DFT results

Ga₂AlIn₃P₃As₃ in Cm, monoclinic by RPBE => calculated band gap 0.4 eV
magnesium tin nitride(11-20) in R3m, rhombohedral, 5.1 Å slab by PBEsol => electron affinity 4.8 eV
zinc-blende aluminium phosphide(110) in F-43m, cubic, 11.6 Å slab by r²SCAN => electron affinity 4.4 eV
pyrite-type palladium diselenide(001), 12.5 Å slab by optB86b-vdW => density of states within about 0.2 eV of the Fermi level 0.428 states/eV per atom